First-principles data

With r²SCAN+rVV10, we obtain for the (10-1) face of monoclinic Sc4ZrO (C2/c) a γ_surf of 1.73 J/m².

Calculations on the (111) face of cubic Cr2Ru (Fd-3m) with r2SCAN yield a γ_surf of 3.10 J/m².